DFT results

optB88-vdW predicts that perovskite KZnF3 (Pm-3m) (at 20 GPa) has a computed minimum direct energy gap of 7.032 eV.

HISS predicts that AlAu2InSe4 (No. 82) (using the Ag2InAlSe4 cell parameters) has a computed minimum direct energy gap of 0.805 eV.